Simulation summary

Calculations on a surface Ti atom (bonded to 5 N, and to F of the adsorbate; 0.1 Å below the adsorbate-free surface's top heavy atom; one of 2 alike) beside intact adsorbed CF3COOH on pristine TiN(100) (coverage 0.86 per nm²) with r2SCAN+rVV10 (remark: at best metastable, as a reacted form is lower) yield a shortest Ti–N bond length of 2.02 Å, a distance from Ti to its farthest bonded N neighbor of 2.25 Å and a bond length between surface Ti and adsorbate F of 2.50 Å.